Simulation summary

Calculations on the W_{Nb} defect (8-fold site) in NaNb3O8 (sodium triniobate) (space group Ibam) (1-in-6 replacement) with r²SCAN yield a calculated largest energy gap near the Fermi level of 2.407 eV and a calculated energy gap between occupied and unoccupied states of 0.359 eV.